{"formula": "orthorhombic TiSnO₄", "sg": "Pmn2₁", "xc": "the study of doping limits (r2SCAN, against HSE06's band edges)", "p-type doping limit above the valence-band top [eV]": 1.31, "n-type doping limit below the conduction-band bottom [eV]": -0.23, "lower doping limit [eV]": -0.23}
{"formula": "Cu4Al3", "sg": "R-3", "xc": "r2SCAN, from the Fermi surface", "mean plasma frequency [eV]": 6.01}
{"formula": "rhombohedral NaBiTe₂", "sg": "R-3m", "xc": "HSE06+D3", "formation energy [eV per atom]": -0.62}
{"formula": "cubic Nb₂₆Au", "sg": "Im-3m", "case": "non-spin-polarized", "xc": "r2SCAN", "density [g/cm³]": 8.95, "cohesive energy [eV/atom]": 6.34, "states at Fermi level [per eV per atom]": 1.204}
{"formula": "orthorhombic YAgSe₂", "sg": "P2₁2₁2₁", "xc": "HSE06", "net magnetic moment [μB per atom]": 0.00}
{"formula": "rhombohedral ZrFe₃", "sg": "R-3m", "xc": "r2SCAN", "net magnetic moment [μB per atom]": 1.50}
{"formula": "monoclinic IrN₂", "sg": "P2₁/c", "case": "point defect Pdᵢ", "xc": "r2SCAN", "volume that one added Pd atom takes up [Å³]": 20.9, "change of the cell's net moment with one Pd atom added [μB]": 0.00}
{"formula": "La3Au3Bi4", "sg": "I-43d", "xc": "r2SCAN", "calculated band gap [eV]": 0.57}
{"formula": "monoclinic K₃Al₂As₃", "sg": "P2₁/m", "xc": "r2SCAN+rVV10", "formation energy [eV per atom]": -0.72}
{"formula": "hexagonal Mg₄NiCu", "sg": "P6₂22", "xc": "r2SCAN", "net magnetic moment [μB per atom]": 0.00}
{"formula": "tetragonal Li₂BaGeO₄", "sg": "I-42m", "xc": "HSE06+D3", "calculated band gap [eV]": 5.82}
{"formula": "SrBi2O6", "sg": "P-31m", "xc": "HSEsol", "net magnetic moment [μB per atom]": 0.00}
{"formula": "monoclinic Cu₈Cd₃Sn₄MoTe₈Se₈", "sg": "Cm", "xc": "r2SCAN+rVV10", "volume [Å³ per atom]": 26.7}
{"formula": "monoclinic YZrNi₂", "sg": "P2₁/m", "xc": "r2SCAN", "volume [Å³ per atom]": 18.2}
{"formula": "rhombohedral BiSc₁₆Ge₁₅O₅₆", "sg": "R-3m", "xc": "r2SCAN", "remark": "the magnetic order is undecided", "net magnetic moment [μB per atom]": 0.01}
{"formula": "orthorhombic LiSrSb", "sg": "Pnma", "case": "point defect V_Sr⁰", "xc": "r2SCAN", "change of the net moment by a vacancy [μB]": 0.00}
{"formula": "rhombohedral Ti₁₅SnS₃₂", "sg": "R-3m", "xc": "r2SCANh", "calculated band gap [eV]": 0.44}
{"formula": "rhombohedral Bi₂SnTe₄", "sg": "R-3m", "xc": "HSE06", "remark": "without spin-orbit coupling", "calculated band gap [eV]": 0.83}
{"formula": "orthorhombic Th₂Co₂In", "sg": "Cmmm", "xc": "r2SCAN+rVV10", "formation energy [eV per atom]": -0.29}
{"formula": "CsBaI3", "sg": "Pnma", "case": "(110) surface", "xc": "r2SCAN+rVV10", "surface energy [J/m²]": 0.26}
{"formula": "orthorhombic K₃TaTe₂Se₂", "sg": "Pnma", "xc": "r2SCAN+rVV10", "shear modulus [GPa]": 5, "Young's modulus [GPa]": 13}
{"formula": "hexagonal MgAu₅", "sg": "P-62m", "xc": "r2SCAN", "density [g/cm³]": 16.01, "energy above competing phases [meV/atom]": 20, "cohesive energy [eV/atom]": 3.40, "states at Fermi level [per eV per atom]": 0.26}
{"formula": "orthorhombic Ta₅Nb₄", "sg": "Fmmm", "xc": "r2SCAN", "density [g/cm³]": 13.07, "energy above competing phases [meV/atom]": 3, "cohesive energy [eV/atom]": 7.28, "states at Fermi level [per eV per atom]": 1.26}
{"formula": "tetragonal AgGa₂AsSe₂", "sg": "I-4m2", "case": "point defect V_Ag", "xc": "the study of a defect in DD-RSH-CAM (with r2SCAN+rVV10's lattice and size correction)", "defect's acceptor level by DD-RSH-CAM, above the valence-band top [eV]": 0.03, "defect's deepest level by DD-RSH-CAM, from the nearer band edge [eV]": 0.03}
{"formula": "hexagonal TbPtAs", "sg": "P6₃/mmc", "case": "(10-14) face", "xc": "RPBE", "adsorption energy of H by RPBE [eV]": -0.52, "adsorption energy of O by RPBE [eV]": -1.32, "adsorption energy of H less that of O by RPBE [eV]": 0.81}
{"formula": "tetragonal Mg₂FeF₆", "sg": "P4₂/mnm", "xc": "r2SCAN+U", "mean linear thermal expansion at 300 K in the full quasi-harmonic approximation by r2SCAN+U [10⁻⁶/K]": 9.1, "share of the positive part of the expansion at 300 K that modes with a negative Grüneisen parameter cancel, by r2SCAN+U [%]": 12}
{"formula": "orthorhombic MgZnSe₂", "sg": "Pmn2₁", "xc": "DD-RSH-CAM with spin-orbit coupling", "calculated band gap [eV]": 3.67}
{"formula": "monoclinic Ni₂Mn₃O₈", "sg": "C2/m", "xc": "PBEsol", "formation energy [eV per atom]": -1.43}
{"formula": "hexagonal HoZnIn", "sg": "P6₃/mmc", "case": "(0001) face", "xc": "r2SCAN", "surface energy [J/m²]": 1.22}
{"formula": "BaCrO4", "sg": "I41/a", "xc": "r2SCAN", "net magnetic moment [μB per atom]": 0.00}
{"formula": "cubic Zn₄SeS₃", "sg": "P-43m", "xc": "r2SCAN+rVV10", "density [g/cm³]": 4.51, "energy above competing phases [meV/atom]": 8, "cohesive energy [eV/atom]": 3.26}
{"formula": "triclinic Li₆Mn₉O₂₀", "sg": "P-1", "xc": "r2SCAN+U", "density [g/cm³]": 4.16, "energy above competing phases [meV/atom]": 16}